Calculated properties

r2SCAN+rVV10 predicts that one H2 molecule in amorphous SiO2 (densified) (at one cell's bottleneck, in a ring of 10 Si and 10 O atoms, centred 2.13 Å from the nearest atom of the undisturbed glass, closest contact H to O 2.19 Å, at the transition state) (remark: the glass is a bond-switching model) has a maximum guest harmonic frequency in the frozen-host approximation of 4470 1/cm, a harmonic vibrational frequency of the guest's 2nd highest mode with the glass atoms frozen of 810 1/cm, a harmonic wavenumber ν̃ of the 3rd highest guest mode in a rigid glass matrix of 550 1/cm, a 4th highest harmonic frequency of the guest (host atoms fixed) of 430 1/cm and a 5th highest harmonic frequency of the guest (host atoms fixed) of 160 1/cm.
r2SCAN+rVV10 gives one CH4 molecule in organosilicate glass (SiCOH) with two methyl groups to three Si (modelled as Si27C18O45H54) (at one cell's bottleneck, centred 1.4 Å from the nearest atom of the undisturbed glass, closest contact H to H 2.01 Å, at the transition state) (remark: the glass is a bond-switching model; what the saddle joins is unconfirmed; the barrier is only a lower bound for its path; one of the path's saddles is unconfirmed, so the barrier may be too low; a lower path may be missing) a maximum guest harmonic frequency in the frozen-host approximation of 3180 1/cm, a harmonic vibrational frequency of the guest's 2nd highest mode with the glass atoms frozen of 3160 1/cm, a harmonic wavenumber ν̃ of the 3rd highest guest mode in a rigid glass matrix of 3130 1/cm, a 4th highest harmonic frequency of the guest (host atoms fixed) of 3030 1/cm, a 5th highest harmonic frequency of the guest (host atoms fixed) of 1550 1/cm and a 6th highest harmonic frequency of the guest (host atoms fixed) of 1550 1/cm.